First-principles data

formula & system & method & remark & min. Ti-Si bond distance [Å] & max. Ti-Si bond distance [Å] & interatomic distance of the Ti-C bond (substrate to adsorbate) [Å] & interatomic distance of the Ti-Co bond (substrate to adsorbate) [Å] \\
\hline
clean C54-TiSi₂(001) slab & surface Ti atom (bonded to 8 Si, and to C and Co of the adsorbate; 0.1 Å below the adsorbate-free surface's top heavy atom) beside reacted Co(CO)3(NO) (split into C3CoO3 (on Si and Ti), N (on Si and Ti) and O (on Si and Ti)), adsorbed at a surface density of 0.64 × 10¹⁴ per cm² & r2SCAN+rVV10 & the thin slab distorts; the surface is metastable, as it has a lower form; other products may be lower & 2.54 & 2.92 & 2.74 & 2.77 \\